formula	space group	system	functional	result	expt.
ZrMoN₂ (zirconium molybdenum nitride)	P6̄m2	-	DFT (PBE)	density 6.912 g/cm³; mean distance to the nearest neighbour 2.110 Å; lattice constant a 3.655 Å; lattice constant c 4.468 Å; mean distance from Mo to its 5 nearest neighbours 2.160 Å	-
Rb₂Li₂SeS	P4mm	superlattice, 1/1 stacking	r2SCAN meta-GGA	density 3.279 g/cm³; mean distance to the nearest neighbour 2.850 Å; lattice constant a 4.504 Å; lattice constant c 7.386 Å; mean distance from Se to its 4 nearest neighbours 2.637 Å; mean distance from S to its 4 nearest neighbours 2.578 Å	-
alpha-chromium metal	-	-	DFT (PBEsol)	density 7.757 g/cm³; mean distance to the nearest neighbour 2.436 Å; lattice constant a 2.813 Å; mean distance from Cr to its 8 nearest neighbours 2.436 Å	density 7.19 g/cm³ (bcc, 293 K), a = 2.88 Å
NbMoSe₄ (niobium molybdenum selenide)	P6̄m2	-	PBE+D3(BJ)	density 6.853 g/cm³; mean distance to the nearest neighbour 2.561 Å; lattice constant a 3.349 Å; lattice constant c 12.59 Å; mean distance from Se to its 3 nearest neighbours 2.561 Å	-
ScVSiGe	Pm	1 + 1 superlattice	DFT (PBE)	density 5.064 g/cm³; mean distance to the nearest neighbour 2.538 Å; lattice constant a 5.135 Å; lattice constant b 3.676 Å; lattice constant c 6.831 Å; β of the conventional cell 90.08 °	-
Sb₂TaNbC₄	P3m1	superlattice, 2/2 stacking	r²SCAN+D3(BJ)	density 6.387 g/cm³; mean distance to the nearest neighbour 2.097 Å; lattice constant a 3.379 Å; lattice constant c 29.73 Å; mean distance from Nb to its 4 nearest neighbours 2.047 Å; mean distance from Ta to its 4 nearest neighbours 2.048 Å	-
TaNbSi2C4	P3m1	2 + 2 superlattice	DFT (PBEsol)	density 6.461 g/cm³; mean distance to the nearest neighbour 1.954 Å; lattice constant a 3.185 Å; lattice constant c 22.12 Å; mean distance from Nb to its 4 nearest neighbours 2.074 Å; mean distance from Ta to its 4 nearest neighbours 2.067 Å	-
Ni-Fe-Pt compound Ni₆FePt	R3̄m	superlattice, 2/2 stacking	DFT (PBE)	density 10.72 g/cm³; mean distance to the nearest neighbour 2.498 Å; lattice constant a 5.101 Å; lattice constant c 24.88 Å; mean distance from Fe to its 12 nearest neighbours 2.521 Å; mean distance from Pt to its 12 nearest neighbours 2.573 Å	-